Computed values

With r2SCAN+rVV10, we obtain for the reaction PH3(g) → PH2* + H* (dissociative adsorption; PH2 goes to the Ga atom and H to the As atom) at two top atoms that surface each other across a trough (bare Ga and bare As) on clean GaAs (110) (surface cell area 1.35 nm²) a TS distance between the P and Ga atoms that become bonded of 2.38 Å, a TS distance between the H and As atoms that become bonded of 1.66 Å, a d(P–H) at the TS (bond cleaved) of 1.98 Å and a lower bound on ν_imag at the transition state of 389 cm⁻¹.